Simulation summary

- chlorine-covered silicon (110), band of the Si-Cl stretch of Cl bonded to Si (one mode per cell) at the reacting site before the step H(g) + Cl* → HCl(g) (at a surface Si atom), A_cell = 1.3 nm²: PBEsol (remark: not checked against measurements; rough, from few k-points) infrared intensity (per cell, summed over both in-plane directions) 7.5 km/mol
- amorphous SiO2 with 4.1 OH per nm², band of the O-H stretch of hydrogen-bonded OH bonded to Si (one mode per cell) at the reacting site before the step O-H* + Si(nPr)(OMe)3 → O-Si(nPr)(OMe)2* + MeOH, 1.5 nm² cell: rev-vdW-DF2 (remark: not checked against measurements; one small patch, and a learned potential made the glass) infrared intensity (per cell, field normal to the surface) 11 km/mol